Computed values

## CaCu3SiGe3O12 in No. 148
hybrid DFT (HSE06) results
net magnetic moment μ: 0.15 μ_B/atom

## Co4Fe3Ni in P-4m2, at 6 GPa
DFT (LDA) results
remark: doubtful
net magnetic moment μ: 0.60 μ_B/atom

## SrIr2O6 in No. 162, under uniaxial strain of +1.5% in the [0001] direction
DFT-PBEsol results
net magnetic moment μ: 0.17 μ_B/atom

## Co4Ag3 in No. 166
BEEF-vdW results
net magnetic moment μ: 0.97 μ_B/atom